DFT results

Q: What does r²SCAN with HSE06 band edges give for a vacancy on the Rh sublattice in monoclinic rhodium diarsenide (RhAs₂) in P2₁/c (defect formation energy minimized over growth conditions)?
A: The E_form at the VBM (q = 0) is 3.46 eV, the E_form at the VBM (q = -2) is 4.10 eV and the E_form at the VBM (q = -3) is 4.97 eV.